We ran PBEsol on rescaled r2SCAN geometries on a free-standing 0.59 nm thick (101) film of MoSi2 (I4/mmm) (6 atomic layers, both faces Si-terminated and cut 0.99 Å above the next Mo layer, with 7.4 N atoms/nm² adsorbed in an ordered layer on the top face, 300 K, current along [010]) (remark: not checked against measurements; partly reconstructed from the ideal cut; functionals differ widely on its moments) and found that its G_ball/W (ΔEF = -0.2 eV) is 4.98 G₀/nm, its G_ball/W (ΔEF = -0.1 eV) is 4.71 G₀/nm, its G_ball/W (ΔEF = +0.1 eV) is 4.24 G₀/nm and its G_ball/W (ΔEF = +0.2 eV) is 4.86 G₀/nm. When a substitutional chromium impurity at the aluminum site (Cr_Al) in zinc-blende AlP (#216) (q = +1, 2 unpaired spins) is calculated with DFT-PBEsol, the isotropic on-site force constant of Cr is 13.6 eV/Å². When a shorted capacitor of wurtzite ZnO (0001) between V-ended VN(111) electrodes (8 cation planes thick, rock-salt VN strained to fit the film, single domain, planes counted from the interface that the polarization points away from) is calculated with r2SCAN+rVV10 (remark: not checked against measurements; an electrode reconstructed; an interface reacted), the polar cation–anion offset (out of plane, cation plane no. 7) is 0.73 Å and the polar cation–anion offset (out of plane, cation plane no. 8) is -1.72 Å. When one impact of a neutral 35 eV Ar atom on Cl-covered GaN(0001), θ = 0.75 per top Ga atom (impact along the surface normal, aimed at 0.1 Å from the centre of the broadest gap between the top-lying atoms, b = 0.89 Å relative to Ga 0.1 Å below the top and b = 0.96 Å relative to N 0.7 Å below the top, slab at 0 K, depths from the host's highest atom, sign negative above it) is calculated with r2SCAN molecular dynamics (remark: one trajectory, not a mean), the potential energy gained by the system at time 1 fs is -0.03 eV, the potential energy gained by the system at time 6 fs is 0.10 eV, the potential energy gained by the system at time 11 fs is 0.83 eV, the potential energy gained by the system at time 16.1 fs is 2.89 eV, the potential energy gained by the system at time 21.5 fs is 5.47 eV and the potential energy gained by the system at time 27 fs is 7.17 eV. We ran DD-PBE0 on HSE06 geometries on zinc on the gallium site complexed with a substitutional lithium impurity at the zinc site (Zn_Ga–Li_Zn) in Ga1 In1 O4 Zn1 (#10) (Ga and Zn ordered in rows, charge +1, spin 3/2, about C1 symmetry, nucleus: Ga with 5 O at 1.87 to 2.14 Å, 1.91 Å from the atom with the most spin) and found that its net spin within the atom's Voronoi cell is -0.011 electrons. When a Si3≡C• dangling bond near the Al2O3/4H-SiC(0001) interface (0.9 Å into the 4H-SiC from interface 2, the C face, (000-1), of 4H-SiC against Al2O3, total charge 0, reaction: C-H → bare C + H in a nearby bond) is calculated with RPBE (remark: one path at one site in one model; may include a change elsewhere in the stack; the same calculation in HSE06 missed its lab check), the forward energy barrier is 2.94 eV, the reverse energy barrier is 0.64 eV and the reaction energy (negative = exothermic) is 2.30 eV. We ran DFT-r2SCAN on Sb dissolved interstitially in a-Si:H with 10% H (charge state -1, EF at midgap, averaged over the lowest-energy site of each cell) (remark: not checked against measurements; a learned potential made the glass; the glass settled further in some cells) and found that its solution energy with respect to elemental bulk Sb is -0.03 eV and its solution energy relative to a free Sb atom is -2.57 eV. We ran transition-state theory with Eckart tunneling on CCSD(T)//ωB97X-D3(BJ) on the gas-phase silylation SiBr4 + SiH2Cl2 → SiHCl2SiBr3 + HBr (remark: not checked against measurements; its basis overbinds saddles with such heavy atoms, so the barrier is probably too low) and found that its decadic logarithm of the reaction rate constant in cm³ per molecule per second at 100 °C in the high-pressure limit is -51.8, its decadic logarithm of the reaction rate constant in cm³ per molecule per second at 200 °C in the high-pressure limit is -43.9, its decadic logarithm of the reaction rate constant in cm³ per molecule per second at 300 °C in the high-pressure limit is -38.7 and its decadic logarithm of the reaction rate constant in cm³ per molecule per second at 400 °C in the high-pressure limit is -35.0. We ran RPBE on r2SCAN geometries on Pd migration by the vacancy mechanism in Hf (P63/mmc) (on Hf's site, paired with a vacancy of Hf) (remark: not checked against measurements) and found that its activation energy for migration within the (001) plane is 0.63 eV, its upper-bound activation energy for migration in three dimensions is 0.73 eV, its highest saddle-point energy for solute jumps, relative to the most stable solute–vacancy pair is 0.63 eV and its impurity–vacancy binding energy (positive if attractive) is 0.06 eV. When a Zn atom (bonded to 4 O at 1.85 to 2.10 Å) in amorphous InGaZnO_x (In/Ga/Zn molar ratio 1/4/1) (sample 3, generated by quenching, no defect introduced) is calculated with LAK on r2SCAN geometries (remark: such values missed their lab check; a learned potential made the glass), the ⁶⁷Zn quadrupolar coupling constant C_Q is -34.2 MHz. When near-interface trivalent silicon (two Si back bonds, one O back bond), SiO2 on Si(001) (1.2 Å into the Si from interface 1, total charge +1, reaction: Si-H + H in a bond of the channel → bare Si + H2) is calculated with HISS (remark: one path at one site in one model; the same calculation in HSE06 missed its lab check), the TS energy vs. isolated DB⁰ + H2(g) + h⁺ at the Si VBM is 0.35 eV and the product-state energy referenced to the neutral dangling bond alone, gaseous H2 and a hole at the valence band edge of Si is -0.48 eV. We ran binary-encounter-Bethe (BEB) theory on G0W0 levels//ωB97X-D3(BJ) on gaseous Se(NH2)(NEt2) (name: amido(diethylamido)selenium) (remark: not checked against measurements) and found that its total electron-impact ionization cross section at 10 eV is 0.535 Å², its total electron-impact ionization cross section at 12 eV is 1.52 Å², its total electron-impact ionization cross section at 15 eV is 3.85 Å², its total electron-impact ionization cross section at 20 eV is 8.60 Å², its total electron-impact ionization cross section at 30 eV is 15.4 Å² and its total electron-impact ionization cross section at 50 eV is 20.7 Å². When H_i diffusion in N5 Ta4 (#87) (at the highest-energy saddle point for 3D diffusion, H coordinated by 2 N) is calculated with DFT-r2SCAN (remark: rough, from a coarse k-mesh), the V_rel is 5.1 Å3. We ran r2SCAN on HSE06 geometries on a substitutional platinum impurity at the magnesium site (Pt_Mg) in rock-salt MgO (charge 0, spin 1, about Oh symmetry, nucleus: O with 5 Mg at 2.02 to 2.12 Å and 1 Pt at 2.23 Å, 2.23 Å from the atom with the most spin, mean of 6 alike) (remark: in a test radical the isotropic part was over 25% off the all-electron value) and found that its a_iso(¹⁷O) is -41.2 MHz and its anisotropic ¹⁷O hyperfine coupling constant b (A∥ = a + 2b) is -9.44 MHz. When the reaction Cu* + Cl* + Htfac(g) → Cu(tfac)* + HCl(g) (tfac = trifluoroacetylacetonate) at a top Cu atom (originally bonded to 3 Cl) on (110) CuCl (lateral cell area of 1.60 nm²) is calculated with HSE06-D3(BJ)//r2SCAN+rVV10 (remark: not checked against measurements; the whole slab distorted, so it may not be the real surface), the energy of reaction for ligand uptake is 0.91 eV. We ran r2SCAN-D4//ωB97X-D3(BJ) on the initial complex formed between HfF4 and PH3 in the gas phase before protolytic cleavage to Hf(PH2)F3 and HF (total electron spin 0) (remark: not checked against measurements) and found that its 298 K enthalpy referenced to the isolated reactants is -40.5 kJ/mol.